First-principles data

1. methylated amorphous SiO2 with 2.8 Si-CH3/nm² and 1.4 OH/nm² (model of SiOCH), reaction OH* + MeSO3H → O3SMe* + H2O (MeSO3H = methanesulfonic acid), 1.45 nm² surface unit cell, gas-phase pressure of 10 Pa: transition-state theory on optB88-vdW//r2SCAN+rVV10 (remark: not checked against measurements; one patch of a glass that a learned potential made; the slab may have a lower form) Arrhenius activation energy for desorption of the gaseous product at 250 °C 0.33 eV, base-10 logarithm of the product desorption rate constant in s⁻¹ at 250 °C 11.1
2. amorphous Si3N4 with 4.3 NH2 and 4.3 NH per nm², reaction N-H* + Ru(EtCp)(dmpd) → N-Ru(EtCp)* + Hdmpd (Ru(EtCp)(dmpd) = (2,4-dimethylpentadienyl)(ethylcyclopentadienyl)ruthenium) at a full inhibitor layer of acetic acid (bound by AcOH + NH2* → C2H3O2* + NH3; 4.3 per nm²), 1.16 nm² cell, gas at 10 Pa: transition-state theory on HSE06-D3(BJ)//r2SCAN+rVV10 (remark: not checked against measurements; its edge-sharing tetrahedra may be unusually reactive; one patch of a glass that a learned potential made; the slab has a lower form; with estimated vibrations) Arrhenius activation energy for desorption of the gaseous product at 250 °C 0.75 eV, base-10 logarithm of the product desorption rate constant in s⁻¹ at 250 °C 12.8